According to r2SCAN, the 119Sn nuclear gamma resonance (NGR) spectrum of In$_3$Ga$_8$Sn (R3m) has a Sn isomer shift relative to CaSnO$_3$ or SnO$_2$ of 3.02 mm/s, a Sn quadrupole splitting of -0.10 mm/s, a zz component of the Sn electric-field-gradient tensor in its principal axis system of 1.15 ×10²¹ V/m² and an electric field gradient asymmetry η at the tin nucleus of 0.00.